{"compound": "melt-quenched amorphous O0.5714In0.1429Ga0.1429Zn0.1429", "system": "Ni_Ga, mean over sites", "method": "HSE06", "remark": "this method failed its lab check; a learned potential made the glass", "effective U for charge state 0 [eV]": 1.20}
{"compound": "Sb31Te45Se24 glass", "method": "r2SCAN+rVV10", "remark": "a learned potential made the glass", "density ρ [g/cc]": 5.591, "Young's modulus E [GPa]": 19.170, "CN_avg": 2.467, "mean nearest-neighbour bond distance [Å]": 2.778, "ΔE_f [eV/atom]": -0.047}